Calculated properties

We ran PET-OMat-S (machine-learned potential) on V_{Au}[0] in Au2Bi (space group #227) (supercell of 24 atoms, under bismuth-rich conditions) and found that its ΔE_f is 0.57 eV.
When V_{In}[0] in ScInN2 (space group #59) (32-atom supercell, referenced to the pure elements) is calculated with r2SCAN meta-GGA, the ΔE_f is 5.23 eV.
We ran optB88-vdW on V_{In}[0] in Cu2InAlSe4 (space group #82) (32-atom supercell, referenced to the pure elements) (remark: doubtful: it includes the strain energy of another functional's geometry) and found that its ΔE_f is 1.74 eV.
When V_{Al}[0] (next to 8 Al, 1 Nb and 3 Ta) in TaNbAl6 (space group #12) (24-atom supercell, referenced to the pure elements) is calculated with WC (remark: doubtful: it includes the strain energy of another functional's geometry), the ΔE_f is 2.74 eV.
When V_{Pd}[0] in MnFePd6 (space group #225) (32-atom supercell, referenced to the pure elements) is calculated with rVV10, the ΔE_f is 1.50 eV.
When V_{Zn}[0] in B4 ZnO (supercell of 36 atoms, under zinc-rich conditions) is calculated with PET-OMat-S+D3(BJ) (machine-learned potential), the ΔE_f is 5.50 eV.
When a neutral Te vacancy (site 6 of 6) in a sheet of BiSb3Te6 (20-atom cell, from the pure elements) is calculated with SCAN (remark: doubtful: it includes the strain energy of another functional's geometry), the ΔE_f is 1.32 eV.
When He_{i}[0] in GeSi3O8 (space group #65) (24-atom supercell, referenced to the pure elements) is calculated with r2SCAN meta-GGA, the ΔE_f is 3.22 eV.
We ran TPSS on a neutral Sr vacancy in BaSrZrGeO6 (space group F-43m) (40-atom cell, from the pure elements) (remark: doubtful: it includes the strain energy of another functional's geometry) and found that its ΔE_f is 8.54 eV.
When V_{Sn}[0] in rock-salt SnSe (space group #225) (supercell of 32 atoms, under selenium-rich conditions) is calculated with PET-MAD-S 1.6 (machine-learned potential), the ΔE_f is -0.21 eV.
When V_{O}[0] (site 1 of 2) in PdCu2O4 (space group #15) (28-atom supercell, referenced to the pure elements) is calculated with GGA-PBEsol, the ΔE_f is 1.93 eV.
When a neutral S vacancy in Mo2SSe3 (space group P3m1) (24-atom cell, from the pure elements) is calculated with DFT-LDA (remark: doubtful: it includes the strain energy of another functional's geometry), the ΔE_f is 3.87 eV.